First-principles data

Aurivillius-phase SrBi2Ta2O9 (space group Cmc21), Ti at the Ta position (Ti_Ta) by r2SCAN with HSE06 band edges (remark: further charges may be stable) => transition level ε(+/-) measured from the VBM 0.92 eV, transition level ε(+/-) measured down from the CBM 2.84 eV
MgCd3Se4 (space group P-43m), Se-on-Cd antisite (Se_Cd) by HSE06 => transition level ε(2+/+) measured from the VBM 0.31 eV, transition level ε(2+/+) measured down from the CBM 1.73 eV, transition level ε(+/0) measured from the VBM 0.63 eV, transition level ε(+/0) measured down from the CBM 1.41 eV, transition level ε(0/-) measured from the VBM 1.89 eV, transition level ε(0/-) measured down from the CBM 0.14 eV
hafnon (HfSiO4), As interstitial defect (As_i) by HSE06 => transition level ε(0/-) measured from the VBM 4.23 eV, transition level ε(0/-) measured down from the CBM 3.00 eV, transition level ε(-/3-) measured from the VBM 5.02 eV, transition level ε(-/3-) measured down from the CBM 2.21 eV
CsLiCdP2O7 (210) surface (space group Pmc21), terminated by a half layer of O over a half layer of Cs2Li4O4, a half layer of O and O, from the bulk band edges by r2SCAN => IP 6.92 eV
Sr3P14 (space group P21/c), Se on P's site, site 4e at 0.43 0.55 0.82, in the growth that favours it most by r2SCAN with HSE06 band edges (remark: further charges may be stable) => formation energy with the Fermi level at midgap 1.87 eV
BaZnGaF7 (space group P21/c), Tb at the Ba position (Tb_Ba), under the most favorable growth conditions for the defect by r2SCAN with HSE06 band edges => formation energy in the +1 charge state with the Fermi level at the valence band maximum -3.68 eV, formation energy in the 0 charge state with the Fermi level at the valence band maximum 2.11 eV, formation energy in the -1 charge state with the Fermi level at the valence band maximum 9.32 eV
Ag2Al2TeS3 (space group C2), Te-on-S antisite (Te_S), 4c site (0.25, 0.29, 0.7) by r2SCAN with HSE06 band edges => emission bandwidth at 300 K for electron capture by a center of charge +1 0.23 eV
BaHI3O9 (space group P21/c), H vacancy by r2SCAN with HSE06 band edges (remark: further charges may be stable) => emission bandwidth at 300 K for electron capture by a center of charge 0 0.72 eV